Calculated properties

When an ultrathin sheet of WSeTe is calculated with rSCAN, the calculated minimum direct energy gap is 1.412 eV. When NaTaO3 [Pnma] (at 3 GPa) is calculated with DFT-HSE06, the calculated minimum direct energy gap is 3.894 eV and the directionally averaged hole effective mass (harmonic mean) is 1.955 m₀. As measured, NaTaO3 (orthorhombic, Pnma) at ambient pressure has a band gap of 4.1 eV (direct). When Cs3AsF6 [Fm-3m] is calculated with PBE0, the calculated minimum direct energy gap is 6.426 eV. We ran B3PW91 on C12H12N2Te2 [P-1] (at 6 GPa) and found that its calculated minimum direct energy gap is 2.300 eV. When CdSnO3 [R-3] (on the lattice of MgSnO3) is calculated with DD-RSH-CAM, the calculated minimum direct energy gap is 4.655 eV. Experiment gives unstrained CdSnO3 (ilmenite, R-3) a band gap of 3.07 eV. We ran vdW-DF3-opt1 on Mg4Pb3S6Se [R3m] and found that its calculated minimum direct energy gap is 1.207 eV. When NaAlSiS4 [I-4] is calculated with DD-RSH-CAM, the calculated minimum direct energy gap is 6.056 eV. When Ba2CdBi2 [Cmc21] (on the lattice of Ba2MgBi2) is calculated with SOGGA11, the calculated minimum direct energy gap is 0.273 eV.